{"compound": "bare (101) surface of anatase TiO2", "system": "ordered monolayer of the carboxylic acid C12H25NO2 (R-COOH → RCOO* + H*, R = 11-aminoundecyl, H* on a surface anion)", "method": "r2SCAN+rVV10 on rev-vdW-DF2 geometries", "remark": "this kind of calculation missed its lab check", "optimal packing density among 2.58, 3.45 and 5.17 (lowest energy per molecule) [molecules/nm²]": 2.58}
{"compound": "hydroxylated monoclinic HfO2(-111), with 2.3 terminal OH, 2.3 bridging OH and 2.3 H2O per nm²", "system": "N atom (in C12H33HfN4; bonded to H, 2 C and Hf) of reacted Hf(NEtMe)4 (turned into C12H33HfN4 (with H from the slab, on Hf and O)), coverage 0.76 per nm²", "method": "PBEsol ΔSCF on r2SCAN+rVV10 geometries", "remark": "its lab check passed, but had no case like this; other products may be lower", "E_B(N 1s) (adsorbate-free surface E_vac = 0, calibrated to one experimental line) [eV]": 404.62}
{"compound": "HfO2 (polar orthorhombic, Pca2_1) co-doped with Y on 6.25% and Ce on 3.12% of cation sites, with charge-compensating vacancies on 1.56% of the O sublattice", "system": "zero stress, one Hf29Y2CeO63 special quasirandom structure (SQS)", "method": "DFT (PBEsol)", "remark": "not checked against measurements", "orientationally averaged ε_∞": 5.17}
{"compound": "LuAlSi", "space_group": "Cmcm", "method": "r2SCAN meta-GGA", "remark": "not checked against measurements", "PDOS_Lu-s(E_F)/ΣPDOS(E_F) [%]": 1, "PDOS_Lu-p(E_F)/ΣPDOS(E_F) [%]": 1, "PDOS_Lu-d(E_F)/ΣPDOS(E_F) [%]": 48, "PDOS_Al-s(E_F)/ΣPDOS(E_F) [%]": 6, "PDOS_Al-p(E_F)/ΣPDOS(E_F) [%]": 11, "PDOS_Al-d(E_F)/ΣPDOS(E_F) [%]": 2}
{"compound": "In-substituted polar orthorhombic HfO2 with In on 6.25% of cation sites and 1.56% of the O sites vacant to compensate it", "system": "on a (001) polar-phase template at +2% epitaxial strain, in its own energetically favored orientation, one Hf30In2O63 quasirandom configuration", "method": "DFT (PBEsol)", "remark": "not checked against measurements", "pseudocubic short-axis length [angstrom]": 4.969, "intermediate pseudocubic lattice constant [angstrom]": 5.129, "length of the longest pseudocubic cell edge [angstrom]": 5.335}
{"compound": "clean Ru(0001)", "system": "band of the umbrella of CH3 bonded to Al (one mode per cell) at the reacting site after the step AlMe3 → AlMe2* + Me*, 1.0 nm² supercell", "method": "rev-vdW-DF2", "remark": "not checked against measurements; the product may have lower forms", "infrared intensity per cell for polarization perpendicular to the surface [km/mol]": 4.1}
{"compound": "otherwise clean Si(001)-2×1", "system": "band of the Si-Cl stretch of Cl bonded to Si (one mode per cell) at the reacting site before the step Cl* + H* → HCl(g) (at neighbouring atoms of two dimers in one row (Si-Cl and Ge-H)), 2.4 nm² cell", "method": "DFT (PBEsol)", "average bond length for the stretching mode [angstrom]": 2.093}
{"compound": "clean Mo(110)", "system": "band of the bend of CH bonded to two C and Co (the 2nd highest in wavenumber of 6 such; one mode per cell) at the reacting site after the step CoCp(CO)2 → Co(C5H5)(CO)* + CO*, 1.1 nm² supercell", "method": "r2SCAN+rVV10", "remark": "such values missed their lab check in r2SCAN+rVV10; the product may have lower forms", "harmonic frequency ω [1/cm]": 1264, "harmonic vibrational frequency upon H-to-D isotopic substitution [1/cm]": 993}
{"compound": "4H-SiC", "space_group": "P6_3mc", "system": "Ga–Si defect pair (Ga_Si–Si_C), 4H polytype, charge state 0, point group Cs", "method": "RPBE at r2SCAN's lattice", "mean separation of the defect's silicon atom from 3 neighbouring silicon atoms [angstrom]": 2.156}
{"compound": "substitutional Li on the W site in amorphous Ta40W35Si25", "system": "sample mean, one value per site", "method": "PBEsol on r2SCAN geometries", "remark": "not checked against measurements; a learned potential made the glass; only 1 site gave a value; sites were chosen for an easy hop of the host's atom", "binding energy to a neighboring W vacancy (positive = attractive) [eV]": 0.10, "vacancy exchange barrier with a neighboring W vacancy [eV]": 1.40, "excess activation energy of vacancy-mediated hopping over W's own (hop barrier difference less vacancy binding) [eV]": -1.43}
{"compound": "free sheet of graphene", "system": "one impact of a neutral 50 eV Ar atom, target at 0 K, bombarded at 75° to the normal, line of incidence 1.77 and 1.39 Å from two C atoms in the top surface plane, depth zero at the highest host atom, negative on the vacuum side", "method": "r2SCAN molecular dynamics", "remark": "one trajectory, not a mean", "instantaneous depth of the bombarding particle 0.8 fs into the trajectory [angstrom]": -3.48, "instantaneous depth of the bombarding particle 5 fs into the trajectory [angstrom]": -3.31, "instantaneous depth of the bombarding particle 9.2 fs into the trajectory [angstrom]": -3.14, "instantaneous depth of the bombarding particle 13.4 fs into the trajectory [angstrom]": -2.98, "instantaneous depth of the bombarding particle 17.6 fs into the trajectory [angstrom]": -2.81, "instantaneous depth of the bombarding particle 21.8 fs into the trajectory [angstrom]": -2.65}
{"compound": "α-cristobalite SiO2(101) with 4.9 single silanols per nm²", "system": "band of the scissor of CH2 bonded to two C (mixed with the bend of CH bonded to two C and Ir; C-C stretch of CH bonded to two C and Ir; 5 modes per cell) at the reacting site after the step O-H* + Ir(EtCp)(cod) → O-Ir(cod)* + EtCpH (cod = 1,5-cyclooctadiene), 1.6 nm² cell", "method": "rev-vdW-DF2", "remark": "not checked against measurements; the product may have lower forms", "infrared intensity per cell for polarization perpendicular to the surface [km/mol]": 6.1}
{"compound": "zinc-blende InP", "space_group": "F-43m", "system": "Cd on In's site next to P on In's site, charge +1, Cs symmetry, atom: the defect's P, with 4 P as neighbours", "method": "r2SCAN meta-GGA", "remark": "further local modes may be missing", "highest local vibrational mode (LVM) frequency with only this atom allowed to move [1/cm]": 331, "ν̃_E (intermediate-stiffness axis, all other atoms fixed) [1/cm]": 317, "lowest vibrational wavenumber from the single-atom partial Hessian (all other atoms frozen) [1/cm]": 315}
{"compound": "non-crystalline In–Ga–Zn oxide with [In]:[Ga]:[Zn] = 1:1:4", "system": "O atom (bonded to 1 In, 1 Ga and 1 Zn; 2.97 Å from the defect) at an O vacancy (charge +2; the missing O was bonded to 1 In, 1 Ga and 2 Zn; nearest metals Zn at 2.6 Å, In at 2.6 Å, Ga at 2.7 Å, Zn at 2.8 Å and Ga at 3.2 Å)", "method": "r2SCAN meta-GGA", "remark": "not checked against measurements; a learned potential made the glass; without the cell's charged background, about 0.2 eV higher per unit of positive charge; with the core hole its sign may differ", "ΔE_B(O 1s, initial state) with respect to the pristine-film O average [eV]": 0.25, "initial-state contribution to the O 1s binding energy shift, referenced to the same atom with no defect present [eV]": 0.38}
{"compound": "wurtzite GaN", "space_group": "P6_3mc", "system": "Al–F defect pair (Al_Ga–F_N), charge +1, spin 1/2, about Cs symmetry, nucleus: N with 4 Ga at 1.94 to 1.95 Å, 1.94 Å from the atom with the most spin, mean of 2 alike", "method": "r2SCAN on HSE06 geometries", "remark": "this charge is never the stable one; in a test radical the isotropic part was over 25% off the all-electron value", "¹⁴N isotropic hyperfine coupling constant [MHz]": 20.5, "nitrogen-14 anisotropic hyperfine parameter (A∥ − a)/2 [MHz]": 2.38}
{"compound": "WS2", "space_group": "P6_3/mmc", "system": "brittle cleavage parallel to the (0001) crystallographic plane, 2H polytype, cleavage across the 3.12 Å gap between adjacent S planes", "method": "optB88-vdW on rescaled r2SCAN+rVV10 geometries", "remark": "not checked against measurements", "work of cleavage into two relaxed (1×1) surfaces [J/m^2]": 0.413, "ideal work of separation W_sep to create two unrelaxed surfaces [J/m^2]": 0.413, "σ_max in rigid decohesion (estimated at the r2SCAN+rVV10 peak-traction opening) [GPa]": 1.87}
{"compound": "gaseous B(NH2)3", "system": "name: triaminoborane", "method": "binary-encounter-Bethe (BEB) theory on G0W0 levels//ωB97X-D3(BJ)", "remark": "not checked against measurements", "Maxwellian electron-impact ionization rate coefficient at T_e = 2 eV [m³/s]": 3.5e-16, "Maxwellian electron-impact ionization rate coefficient at T_e = 3 eV [m³/s]": 2.5e-15, "Maxwellian electron-impact ionization rate coefficient at T_e = 5 eV [m³/s]": 1.5e-14, "Maxwellian electron-impact ionization rate coefficient at T_e = 10 eV [m³/s]": 7.3e-14}
{"compound": "hydroxylated (0001) surface of hexagonal La2O3 with 10.0 OH groups per square nanometer", "system": "band of the Mo-O stretch of OH bonded to two La and Mo (one mode per cell) at the reacting site after the step O-H* + MoO2Cl2 → O-MoO2Cl* + HCl, 1.2 nm² supercell", "method": "DFT (PBEsol)", "remark": "such values missed their lab check in r2SCAN+rVV10; one of several forms of this termination; the product may have lower forms", "harmonic frequency ω [1/cm]": 518}
{"compound": "Nb2N", "space_group": "P-31m", "system": "Ge migration by the vacancy mechanism, on Nb's site, paired with a vacancy of Nb", "method": "r2SCAN meta-GGA", "remark": "not checked against measurements; activation energies built on it missed their lab check", "activation energy for migration within the (001) plane [eV]": 3.35, "upper bound on the 3D migration barrier [eV]": 3.36, "peak energy of the highest impurity–vacancy exchange step, measured from the most strongly bound impurity–vacancy pair [eV]": 0.85}
{"compound": "cubic Y2O3", "space_group": "Ia-3", "system": "Fe-on-Y substitution (Fe_Y), charge +1, spin 2, on the Y site with 6 O at a mean 2.28 Å, about Ci symmetry, nucleus: O with 1 Fe at 1.94 Å and 3 Y at 2.39 to 2.42 Å, 1.94 Å from the atom with the most spin, mean of 2 alike", "method": "HSE06 hybrid DFT", "smallest-magnitude principal value of the ¹⁷O hyperfine tensor [MHz]": 2.98, "¹⁷O principal hyperfine coupling constant (middle by magnitude) [MHz]": -7.65, "largest-magnitude principal value of the ¹⁷O hyperfine tensor [MHz]": -8.96, "core-polarisation term of the isotropic ¹⁷O HFCC [MHz]": -0.10}
{"compound": "non-crystalline In–Ga–Zn oxide with [In]:[Ga]:[Zn] = 4:1:1", "system": "O atom (neighbours Ga at 1.85 Å (which has 4 O), In at 2.06 Å (5 O), In at 2.14 Å (5 O); 2.33 Å from the defect) at an O vacancy (charge +2; the missing O was bonded to 2 In and 1 Ga; nearest metals In at 2.5 Å, Ga at 2.6 Å, In at 2.6 Å, In at 3.2 Å and In at 3.5 Å), broadening of 1 eV, energy axis shifted so the ZnO peak matches experiment", "method": "r2SCAN with a full core hole", "remark": "not checked against measurements; a learned potential made the glass", "O K-edge σ_abs at peak 1 of 3 [Mb]": 1.29, "σ_abs at O K-edge peak 2 of 3 [Mb]": 0.66, "oxygen K-edge X-ray absorption cross section at peak 3 of 3 [Mb]": 0.43}
{"compound": "gas-phase ligand exchange between HfH3(CH3O) and AlH3 to form HfH4 and AlH2(CH3O)", "method": "transition-state theory with Eckart tunneling on ωB97M-V//ωB97X-D3(BJ)", "remark": "not checked against measurements; in ωB97M-V at 300 °C it's limited by the products' separation, so only an upper bound; overstated, as the saddle lies below the reactants; the pair may be trapped as a complex", "log₁₀ of the second-order rate constant (cm³ molecule⁻¹ s⁻¹) in the infinite-pressure limit at 100 °C": -21.4, "log₁₀ of the second-order rate constant (cm³ molecule⁻¹ s⁻¹) in the infinite-pressure limit at 200 °C": -18.8, "log₁₀ of the second-order rate constant (cm³ molecule⁻¹ s⁻¹) in the infinite-pressure limit at 300 °C": -17.1, "log₁₀ of the second-order rate constant (cm³ molecule⁻¹ s⁻¹) in the infinite-pressure limit at 400 °C": -15.8}
{"compound": "unsupported 6-cation-layer (001) slab cleaved from ferroelectric o-ZrO2 (Pca21)", "system": "P along c, 1×2 supercell, 2 × (OH⁻ on the P+ face, H⁺ on the P− face), 1 Y_Zr and 1 H_i per 53 Å² cell, dopants in the surface cation layer of the P− face", "method": "r2SCAN on r2SCAN+rVV10 geometries", "remark": "not checked against measurements; sensitive to the arrangement of H", "Δ[E_vac(+P face) − E_vac(−P face)] on doping [eV]": 0.01}
{"compound": "periclase (MgO)", "system": "N–vacancy defect pair (N_O–V_Mg), charge -1, S = 1, approximately C2v symmetry", "method": "HSE06 hybrid DFT", "total net spin on magnesium atoms [electrons]": 0.07, "total net spin on nitrogen atoms [electrons]": 1.64, "total net spin on oxygen atoms [electrons]": 0.30}
{"compound": "amorphous In-Ga-Zn oxide (In:Ga:Zn = 5:1:3)", "system": "O atom (bonded to 4 In; 2.43 Å from the defect) at an O vacancy holding one H (charge -1; as H on metal; the missing O was bonded to 4 In; nearest metals In at 1.8 Å, In at 1.9 Å, In at 2.1 Å, In at 2.8 Å and Ga at 3.7 Å)", "method": "r2SCAN meta-GGA", "remark": "such values missed their lab check; a learned potential made the glass; it may ionize in a larger cell; metals trap two of the electrons, and in HSE06 such forms are almost never as stable as charge +1", "electric quadrupole coupling constant C_Q of the O-17 nucleus [MHz]": 2.55, "asymmetry parameter η of the electric field gradient tensor": 0.81}
{"compound": "reaction Pt(CH3)2(cod)(g) + 10 H2O(g) → Pt(s) + 10 CO(g) + 19 H2(g)", "system": "cod: 1,5-cyclooctadiene", "method": "r2SCAN+rVV10//rev-vdW-DF2", "remark": "this method missed its lab check, putting depositions too far uphill", "ΔE_rxn (electronic) [eV]": 19.67, "ΔG_rxn (200 °C, each gas at 1 bar) [eV]": 4.35, "ΔG_rxn (300 °C, each gas at 1 bar) [eV]": 1.99, "ΔG_rxn (400 °C, each gas at 1 bar) [eV]": -0.41}
{"compound": "polar orthorhombic (Pca21) ZrO2 with Sc on 6.25% of the cation sites and Mo on 3.12% of the cation sites", "system": "stress-free, one quasi-random Zr29Sc2MoO64 cell, uniform polarization reversal through the tetragonal structure", "method": "r2SCAN+rVV10", "remark": "this method missed its lab check; real films switch at far lower fields", "intrinsic switching field from the maximum slope of the energy path, forward [MV/cm]": 8.7, "backward intrinsic coercive field (maximum-slope estimate from the switching path) [MV/cm]": 9.0}
{"compound": "gaseous MnCp(CO)(N2)⁻", "system": "doublet, anion of: carbonyl(cyclopentadienyl)(dinitrogen)manganese", "method": "ωB97M-V//ωB97X-D3(BJ)", "remark": "the quartet is spin-contaminated, so the true gap may differ much; spin-contaminated", "ΔE_elec (quartet − doublet) [eV]": 0.42}
{"compound": "SiGe (F-43m) at 6.25% Be occupancy of the Ge site (1.5×10²¹ Be atoms per cm³)", "system": "ordered-alloy model, periodic arrangement of neutral dopant atoms, cell size and shape as in the undoped r2SCAN bulk", "method": "r2SCAN meta-GGA", "remark": "not checked against measurements", "mean stress-free linear lattice strain [%]": -0.457, "lattice strain Δa/a_0 normalised by the number of dopant atoms per unit volume [Å3]": -3.12, "calculated shift in band-gap energy when only the dopants' lattice strain is included [eV]": -0.021}
{"compound": "the gas-phase protolysis NbH3Cp2 + HCl → NbH2Cp2Cl + H2", "method": "ωB97M-V//ωB97X-D3(BJ)", "remark": "this method missed its lab check on activation energies", "singlet TS enthalpy relative to isolated reactants (T = 298 K) [kJ/mol]": 65.5}
{"compound": "a-InGaO (In:Ga = 1:1)", "system": "O atom (bonded to 3 In; 3.76 Å from the defect) at interstitial H (charge -1; as a hydroxyl; nearest metals Ga at 2.3 Å, Ga at 2.6 Å, In at 2.6 Å, Ga at 2.6 Å and In at 2.7 Å)", "method": "LAK on r2SCAN geometries", "remark": "such values missed their lab check; a learned potential made the glass; metals trap two of the electrons, and in HSE06 such forms are almost never as stable as charge +1; includes a lasting rearrangement of the glass", "electric quadrupole coupling constant C_Q of the O-17 nucleus [MHz]": 4.49}
{"compound": "thermal ALD of Ni2Al3 on Al-terminated Ni2Al3(10-11) from Ni(tmeda)Cl2, then AlH3(N(CH3)3)", "system": "doses: 10 Pa for 2 s then 100 Pa for 10 s, with 5 s purges, tmeda: tetramethylethylenediamine", "method": "a mean-field microkinetic model on optB88-vdW//rev-vdW-DF2 (worse than guessing on published processes)", "remark": "this model missed its lab check; the precursor already loosens a ligand as it lands; the model has no sink for the precursor's carbon, so any that stays limits growth; some by-products' volatility is assumed; the cycles deposit an excess of the co-reactant's metal, off the film's composition, with solid Al4C3 favoured; the amount may depend on the film's assumed reach; the co-reactant alone keeps depositing its own metal", "net growth per cycle (GPC) of Al at 100 °C [atoms/nm²]": 1300, "net growth per cycle (GPC) of Ni at 100 °C [atoms/nm²]": 7.1}